First-principles data

We ran r²SCAN+rVV10 on B5Bi3O12 (Pnma) and found that its B–O nearest-neighbor distance is 1.35 Å and its Bi–O nearest-neighbor distance is 2.09 Å.

We ran r²SCAN+U on BaNiO6Pu (P21/c) and found that its Ni–O nearest-neighbor distance is 1.88 Å, its Pu–O nearest-neighbor distance is 1.94 Å and its Ba–O nearest-neighbor distance is 2.64 Å.

When Ge2MnZr6 (P-62m) is calculated with r²SCAN, the Zr–Mn nearest-neighbor distance is 2.65 Å and the Zr–Ge nearest-neighbor distance is 2.86 Å.

We ran r²SCAN+U on CaNiF5 (P21/c) and found that its Ni–F nearest-neighbor distance is 1.78 Å and its Ca–F nearest-neighbor distance is 2.21 Å.

When CdCsLaSe3 (Cmcm) is calculated with r²SCAN+rVV10, the Cd–Se nearest-neighbor distance is 2.61 Å, the La–Se nearest-neighbor distance is 3.02 Å and the Cs–Se nearest-neighbor distance is 3.62 Å.

We ran r²SCAN on NiSSc2 (Cmcm) and found that its nearest-neighbour Ni–Ni distance is 2.44 Å and its Sc–S nearest-neighbor distance is 2.59 Å.

We ran r²SCAN on ScHf5Zr6 (Cmmm) and found that its nearest-neighbour Hf–Hf distance is 3.13 Å, its Hf–Zr nearest-neighbor distance is 3.17 Å and its Sc–Zr nearest-neighbor distance is 3.21 Å.

We ran r²SCAN on SrAg2ZnF6 (P21/c) and found that its Zn–F nearest-neighbor distance is 2.00 Å, its Sr–F nearest-neighbor distance is 2.38 Å and its Ag–F nearest-neighbor distance is 2.40 Å.

When Ca2FePt3Ge4 (P-4m2) is calculated with r²SCAN, the Fe–Ge nearest-neighbor distance is 2.50 Å, the Pt–Ge nearest-neighbor distance is 2.50 Å and the Ca–Ge nearest-neighbor distance is 3.22 Å.

When Ca3Ge3In2 (Cmcm) is calculated with r²SCAN, the In–Ge nearest-neighbor distance is 2.78 Å and the Ca–Ge nearest-neighbor distance is 3.06 Å.

When Cs2F12LiV3 (R-3) is calculated with r²SCAN+U, the V–F nearest-neighbor distance is 1.88 Å, the Li–F nearest-neighbor distance is 2.04 Å and the Cs–F nearest-neighbor distance is 3.12 Å.

When PbTe (P63/mmc) is calculated with r²SCAN+rVV10, the Pb–Te nearest-neighbor distance is 3.26 Å.

We ran r²SCAN on Al2GaPd6 (P42/mnm) and found that its Pd–Ga nearest-neighbor distance is 2.51 Å and its Pd–Al nearest-neighbor distance is 2.58 Å.

We ran r²SCAN on LiNaSe4Ta2 (P-3m1) and found that its Ta–Se nearest-neighbor distance is 2.62 Å, its Li–Se nearest-neighbor distance is 2.67 Å and its Na–Se nearest-neighbor distance is 2.91 Å.

When N2Sc4Te3 (Pnma) is calculated with r²SCAN, the Sc–N nearest-neighbor distance is 2.02 Å and the Sc–Te nearest-neighbor distance is 2.84 Å.

We ran r²SCAN+rVV10 on AuTe5Y6 (C2/m) and found that its Y–Au nearest-neighbor distance is 2.84 Å and its Y–Te nearest-neighbor distance is 3.08 Å.

We ran r²SCAN on FeAsP (P21/c) and found that its Fe–P nearest-neighbor distance is 2.24 Å and its Fe–As nearest-neighbor distance is 2.34 Å.

We ran r²SCAN on GeO6SeSr (P312) and found that its Se–O nearest-neighbor distance is 1.81 Å, its Ge–O nearest-neighbor distance is 1.89 Å and its Sr–O nearest-neighbor distance is 2.52 Å.

We ran r²SCAN on Sr2BiAlO6 (Fm-3m) and found that its Al–O nearest-neighbor distance is 1.91 Å, its Bi–O nearest-neighbor distance is 2.07 Å and its Sr–O nearest-neighbor distance is 2.81 Å.

When AgLaSr2Te4 (P2/m) is calculated with r²SCAN+rVV10, the Ag–Te nearest-neighbor distance is 3.15 Å, the La–Te nearest-neighbor distance is 3.21 Å and the Sr–Te nearest-neighbor distance is 3.28 Å.

We ran r²SCAN+rVV10 on C12H11N3O2 (P-1) and found that its H–N nearest-neighbor distance is 1.04 Å, its C–H nearest-neighbor distance is 1.08 Å, its C–O nearest-neighbor distance is 1.24 Å, its C–N nearest-neighbor distance is 1.29 Å and its nearest-neighbour C–C distance is 1.38 Å.

When C10H8Br2N2Pd (C2/c) is calculated with r²SCAN+rVV10, the H–C nearest-neighbor distance is 1.08 Å, the N–C nearest-neighbor distance is 1.34 Å, the N–Pd nearest-neighbor distance is 2.04 Å and the Pd–Br nearest-neighbor distance is 2.43 Å.

When Sc7Ru2Se2 (Imm2) is calculated with r²SCAN, the Sc–Ru nearest-neighbor distance is 2.59 Å and the Sc–Se nearest-neighbor distance is 2.76 Å.

We ran r²SCAN on AgGeSi2Sr2 (Fmmm) and found that its nearest-neighbour Si–Si distance is 2.35 Å, its Ge–Si nearest-neighbor distance is 2.43 Å, its Ag–Si nearest-neighbor distance is 2.49 Å, its Sr–Ge nearest-neighbor distance is 3.31 Å and its Sr–Ag nearest-neighbor distance is 3.36 Å.